Simulation summary

With LAK on r2SCAN geometries, we obtain for an O atom (bonded to 2 Ga and 2 Zn; 3.97 Å from the defect) at interstitial H (charge +1; as a hydroxyl; nearest metals Ga at 2.4 Å, Zn at 2.5 Å, Ga at 2.6 Å, Zn at 3.1 Å and Zn at 3.1 Å) in a-Ga-Zn-O (cation ratio Ga:Zn = 1:1) (remark: such values missed their lab check; a learned potential made the glass; includes a lasting rearrangement of the glass) a ¹⁷O C_Q of 2.27 MHz.

With HSE06 on r2SCAN geometries, we obtain for an O atom (bonded to 2 In, 1 Ga and 1 Zn; 2.81 Å from the defect) at interstitial H (charge +1; as a hydroxyl; nearest metals Ga at 2.4 Å, Zn at 2.5 Å, In at 2.6 Å, In at 2.8 Å and Zn at 3.4 Å) in amorphous indium gallium zinc oxide with an atomic ratio of In:Ga:Zn = 1:4:1 (remark: such values missed their lab check; a learned potential made the glass) a ¹⁷O C_Q of 3.90 MHz.